| compound | space group | case | theory | remark | result |
|---|---|---|---|---|---|
| (2×1)-reconstructed Si(100) surface with one Si–NH2 and one Si–H per dimer, all Si–NH2 on the same side of the row | - | C atom (bonded to 3 H and Al; one of 3 alike) of intact adsorbed AlMe3, coverage 0.85 per nm² | r2SCAN ΔSCF on r2SCAN+rVV10 geometries | not checked against measurements | core-level C 1s binding-energy shift (relative to C bonded to 3 H and Al in gaseous AlMe3) -2.39 eV; initial-state part of the C 1s shift (relative to C bonded to 3 H and Al in gaseous AlMe3) -0.94 eV; final-state (screening) part of the C 1s shift (relative to C bonded to 3 H and Al in gaseous AlMe3) -1.45 eV |
| aqueous Cd(OH)(H2O)2-SH + HF reaction (Cd–S cleavage, CdS cluster model) | - | 3 further explicit waters, etchant at 1 mol/L, a path on which the metal first binds the new group | ωB97M-V/SMD//B3LYP-D4 | this method missed its lab check; includes the metal's uptake of water; the metal may hold too few waters | electronic energy of the reactant complex relative to the separated reactants -105.4 kJ/mol; electronic energy of the first transition state relative to the separated reactants (Cd-F forms) -99.1 kJ/mol; electronic energy of the intermediate relative to the separated reactants (with the bond whole and a new group other than water on the metal) -115.7 kJ/mol; electronic energy of the second transition state relative to the separated reactants (Cd-S breaks) -49.9 kJ/mol; electronic energy of the product complex relative to the separated reactants -49.9 kJ/mol |
| amorphous In-Ga-Zn oxide (In:Ga:Zn = 1:2:1) | - | Ga atom (bonded to 4 O; to 5 O without the defect; 2.51 Å from the defect) at an O vacancy holding one H (charge +1; as H on metal; the missing O was bonded to 2 In, 1 Ga and 1 Zn; nearest metals Zn at 2.0 Å, In at 2.2 Å, In at 2.3 Å, Ga at 2.5 Å and In at 3.3 Å) | LAK on r2SCAN geometries | such values missed their lab check; a learned potential made the glass | quadrupole coupling C_Q of ⁷¹Ga 12.5 MHz |
| transition state of the gas-phase protolysis Sb(N(CH3)2)3 + N2H4 → Sb(N(CH3)2)2(NH2NH) + HN(CH3)2 | - | singlet path | ωB97X-D3(BJ) | - | magnitude of the imaginary frequency 1093 cm-1; total Hirshfeld charge on the first reactant's atoms 0.12 e |
| B on Si's site near the interface of nitrided SiO2 on the polar faces of 4H-SiC | - | 3.7 Å into the 4H-SiC from interface 1, the Si face, (0001), of 4H-SiC against nitrided SiO2 | HISS | one site in one model; shallow levels aren't counted | stable charge with the Fermi level at the VBM of 4H-SiC 0.00 e; stable charge with the Fermi level at the CBM of 4H-SiC -1 e |
| gaseous Ru(SiH2ClO)ClF4 | - | - | ωB97M-V//ωB97X-D3(BJ) | spin-contaminated; a species has a lower, rearranged form | ground-state spin multiplicity 3 |
| CoAl | Pm-3m | in shear on (123) along [-1-11], other stresses relaxed | r2SCAN | - | strain energy (at 1.4% shear strain) 0.8 meV/atom; strain energy (at 3.5% shear strain) 4.9 meV/atom; strain energy (at 7% shear strain) 18.3 meV/atom; strain energy (at 10.5% shear strain) 38.3 meV/atom; strain energy (at 14% shear strain) 63.6 meV/atom; strain energy (at 17.5% shear strain) 92.8 meV/atom |
| adsorbed H2O → adsorbed OH + adsorbed H on Ru(10-15) bearing 1.2 adsorbed chd per nm² | - | 1.69 nm² cell, chd: 1,3-cyclohexadiene | r2SCAN+rVV10//rev-vdW-DF2 | the same calculation in rev-vdW-DF2 missed its lab check on clean surfaces' barriers; any barrier to entering the layer is left out | energy of the transition state relative to the gas-phase reactant -0.14 eV |
| amorphous ternary oxide containing indium and zinc in a mole ratio of 2 to 1 | - | In atom (neighbours O at 2.01, 2.15, 2.35, 2.36 and 2.50 Å; H at 1.76 Å; nearest metal Zn at 3.07 Å; 1.76 Å from the defect) at an O vacancy holding one H (charge -1; as H on metal; the missing O was bonded to 3 In and 1 Zn; nearest metals In at 1.9 Å, In at 2.1 Å, In at 2.6 Å, Zn at 2.7 Å and In at 2.9 Å) | r2SCAN ΔSCF | not checked against measurements; a learned potential made the glass; it may ionize in a larger cell; metals trap two of the electrons, and in HSE06 such forms are almost never as stable as charge +1; without the cell's charged background, about 0.2 eV higher per unit of positive charge | core-level In 3d binding-energy shift (relative to its element's mean in the defect-free film) -0.25 eV |
| gaseous ZnBr2 in the saturated vapor over solid ZnBr2 | - | framework structure, space group I41/acd, 16 formula units per primitive cell | PBE0-D4//rev-vdW-DF2 | the same calculation in rev-vdW-DF2 missed its lab check on differences between like compounds; melting and decomposition are ignored | mole fraction (at the temperature where the vapor pressure is 1 Torr) 0.99 |
| splitting of RuH2(PF3)2* into RuH2(PF3)* + PF3* on the mixed aluminum/ruthenium-terminated RuAl(110) surface | - | - | RPBE//rev-vdW-DF2 | a bond is so stretched that an adsorbate may be little more than its pieces; a ligand is bound by another atom than usual; the top lies below the separated reactants or products | activation barrier from the adsorbed reactant -0.02 eV |
| amorphous ternary oxide containing indium and zinc in a mole ratio of 1 to 1 | - | O atom (bonded to 3 In and 1 Zn; 2.14 Å from the defect) at an O vacancy with one H 3.4 Å away (charge -1; as H on metal; the missing O was bonded to 3 In and 1 Zn; the metals nearest to the vacant site are Zn at 1.6 Å, In at 1.9 Å, In at 1.9 Å, In at 2.8 Å and In at 3.4 Å) | r2SCAN | not checked against measurements; a learned potential made the glass; it may ionize in a larger cell; metals trap two of the electrons, and in HSE06 such forms are almost never as stable as charge +1; without the cell's charged background, about 0.2 eV higher per unit of positive charge; with the core hole its sign may differ | initial-state O 1s binding-energy shift (relative to its element's mean in the defect-free film) -0.09 eV; initial-state O 1s binding-energy shift (relative to the same atom without the defect) -0.25 eV |
| hafnium zirconate | No. 7 | W_Hf–F_O center, polar orthorhombic phase, Hf and Zr in alternate (001) planes, charge -1, spin 1, on the O site with 2 Hf and 1 Zr at a mean 2.11 Å, about C1 symmetry, nucleus: Zr with 7 O at 2.04 to 2.28 Å, 3.39 Å from the atom with the most spin | PBEsol on HSE06 geometries | - | net spin on the atom (in its Voronoi cell) 0.017 electrons |
| clean Mo(110) surface after addition of 1.2 Br/nm² | - | recoil ejection of Br from the surface, kick along the outward normal to the Br atom, which has 3 Br-Mo bonds to the surface and is outermost, 0.84 nm² cell at 0 K | r2SCAN | - | mean length of its Br-Mo bonds to the surface (before the kick) 2.70 Å; Bader charge of the kicked Br (before the kick) -0.53 e; mean Bader charge of the Mo bonded to it (before the kick) 0.08 e |
| breaking of the Si–O bond by aqueous H3PO4 plus H3O⁺ in a Si(NH2)3-OSiH3 cluster representing silicon oxynitride | - | 3 further explicit waters, etchant at 1 mol/L, its parts already together, associative path | PBE0-D3(BJ)/SMD//B3LYP-D4 | this method missed its lab check | Gibbs energy of the third intermediate relative to the separated reactants (adduct, 25 °C) -137.5 kJ/mol; Gibbs energy of the fourth transition state relative to the separated reactants (Si-O breaks and H transfer, 25 °C) -66.0 kJ/mol; Gibbs energy of the product complex relative to the separated reactants (25 °C) -90.7 kJ/mol |
| InAl7N8 | Cm | Re on In's site, an ordered alloy, with the pure elements as reservoirs | HSE06 | a hybrid suits this metal reservoir poorly; not checked against measurements | formation energy with Fermi level at valence band top (charge 0) 3.29 eV; formation energy with Fermi level at valence band top (charge -1) 7.34 eV |
| amorphous ternary oxide containing gallium and zinc in a mole ratio of 2 to 1 | - | Zn atom (bonded to 4 O; 3.10 Å from the defect) at an O vacancy (charge +2; the missing O was bonded to 2 Ga and 1 Zn; nearest metals Ga at 2.3 Å, Ga at 2.5 Å, Ga at 2.6 Å, Zn at 3.1 Å and Ga at 3.4 Å) | r2SCAN | not checked against measurements; a learned potential made the glass; without the cell's charged background, about 0.2 eV higher per unit of positive charge; with the core hole its sign may differ | initial-state Zn 1s binding-energy shift (relative to its element's mean in the defect-free film) 0.06 eV; initial-state Zn 1s binding-energy shift (relative to the same atom without the defect) 0.12 eV |
| rutile germanium(IV) oxide | - | point defect Mo_Ge, charge +1, spin 1/2, about D2h symmetry, nucleus: O with 3 Ge at 1.88 to 1.92 Å, 3.45 Å from the atom with the most spin, mean of 4 alike | HSE06 | - | isotropic ¹⁷O hyperfine coupling a -4.40 MHz; axial ¹⁷O hyperfine coupling b (A∥ = a + 2b) -0.97 MHz; quadrupole coupling eQVzz/h of ¹⁷O 8.13 MHz; field-gradient asymmetry η 0.09; net spin on the atom (in its Voronoi cell) 0.005 electrons; net s spin on the atom (in its PAW sphere) 0.001 electrons |
| Ni2Al3 | No. 164 | isolated [10-10] wire in vacuum, 0.47 nm in diameter,, 9 atoms per repeat, as Al5Ni4 | RPBE on rescaled r2SCAN geometries | not checked against measurements; partly reconstructed from the ideal cut | excess energy over the bulk crystal (0 K, surplus atoms referred to Ni metal) 1.222 eV/atom; excess energy per nominal surface area (0 K, surplus atoms referred to Ni metal) 1.66 J/m² |
| O vacancy with 2 N in place of 2 O beside it near the interface of monoclinic HfO2(001) on amorphous SiO2 | - | 0.2 Å into the monoclinic HfO2 from interface 1 | HSE06 | one site in one model; involves a charge at which two N have bonded as N2 or its anion; the defect moves or rebonds away from this site | net spin moment (charge state +2) 0.00 μB |
| indium gallium zinc oxide | No. 10 | V_Ga–Al_Ga center, with its cations ordered, net spin 0 μB at charge -1 and 1 μB at charge -2, in a metastable form at charge -1 | r2SCAN | one charge is never the lowest (negative U); a lower electronic state was found; less sure for a partly filled level; such values missed their lab check | relaxation energy (charge -1, from the geometry of charge -2) 0.45 eV; Huang Rhys factor (charge -1, from the geometry of charge -2) 15; effective phonon energy (charge -1, along the -1/-2 configuration coordinate) 17 meV; relaxation energy (charge -2, from the geometry of charge -1) 0.32 eV; Huang Rhys factor (charge -2, from the geometry of charge -1) 7.1; effective phonon energy (charge -2, along the -1/-2 configuration coordinate) 18 meV |
| CF2C(O)O/Rh(100) | - | - | rev-vdW-DF2 | this method missed its lab check | formation energy (against H2O(g), CH4(g), HF(g) and H2(g)) 3.55 eV |
| amorphous In-Ga-Zn oxide (In:Ga:Zn = 2:3:1) | - | O atom (neighbours Zn at 2.01 Å (which has 5 O), In at 2.15 Å (6 O), In at 2.22 Å (4 O), In at 2.28 Å (6 O); 3.53 Å from the defect) at an O vacancy holding one H (charge 0; as H on metal; the missing O was bonded to 1 In, 1 Ga and 1 Zn; nearest metals Ga at 1.9 Å, Zn at 2.0 Å, In at 2.1 Å, In at 3.2 Å and In at 3.2 Å) | r2SCAN | not checked against measurements; a learned potential made the glass; it may ionize in a larger cell; this form is never the stable one in HSE06 | isotropic ¹⁷O hyperfine coupling -107 MHz; principal ¹⁷O hyperfine value (smallest in size) -97.0 MHz; principal ¹⁷O hyperfine value (middle in size) -97.0 MHz; principal ¹⁷O hyperfine value (largest in size) -128 MHz |
| isolated Al adatom at the B-type step (triangular microfacet) on Pt(111) | - | - | transition-state theory on PBEsol | the same calculation in r2SCAN+rVV10 missed its lab check on barriers | rate per path of hopping along the step's foot (25 °C) 9.2e+07 s⁻¹; rate per path of hopping along the step's foot (100 °C) 7.5e+08 s⁻¹; rate per path of hopping along the step's foot (250 °C) 8.2e+09 s⁻¹; rate per path of hopping along the step's foot (400 °C) 3.1e+10 s⁻¹ |